{"compound": "Ti3In", "system": "(10-10) film, about 10 Å thick, with Al for the outermost In", "method": "r²SCAN", "density of states within about 0.2 eV of the Fermi level [states/eV per atom]": 1.149, "spin polarisation near the Fermi level [%]": 2.42, "largest spin moment on one atom [μB]": 1.174}
{"compound": "V4Pt5Au", "space_group": "P4/mmm", "system": "(110) slab, film 7.6 angstroms in thickness", "method": "r²SCAN", "density of states within about 0.2 eV of the Fermi level [states/eV per atom]": 1.131}
{"compound": "MgY6Ru5", "space_group": "C2/m", "system": "Ag substituting for Ru (site 3 of 3), 1 in 10", "method": "r²SCAN", "lattice constant a [Å]": 8.497, "lattice constant b [Å]": 14.64, "lattice constant c [Å]": 4.889, "mean distance from the doped site to its 8 nearest neighbours [Å]": 3.037, "change in volume per atom [%]": 1.592}
{"compound": "Pt2PdGe4", "space_group": "R-3m", "system": "(10-11) slab, film 10.2 angstroms in thickness", "method": "HISS", "density of states within about 0.2 eV of the Fermi level [states/eV per atom]": 0.319}
{"compound": "WPt12Al3", "space_group": "P4/mmm", "system": "aluminum-site lead (site 1 of 2), 1 of 6 replaced", "method": "r²SCAN", "lattice constant a [Å]": 3.940, "lattice constant c [Å]": 15.73, "mean distance from the doped site to its 12 nearest neighbours [Å]": 2.846, "change in volume per atom [%]": 2.108}
{"compound": "Sn6S2SeTe3", "space_group": "C2/m", "method": "r²SCAN", "formation energy [eV per atom]": -0.32}
{"compound": "TiRhAl5", "space_group": "P4/mmm", "system": "rhodium-site cobalt, 1 of 4 replaced", "method": "HSE06", "density of states within about 0.4 eV of the Fermi level [states/eV per atom]": 0.285}
{"compound": "NiAgCu2Al6", "space_group": "P3m1", "system": "nickel-site iron, 1 of 4 replaced", "method": "BEEF-vdW", "remark": "doubtful: it includes the strain energy of another functional's geometry", "substitution energy [eV]": 0.08}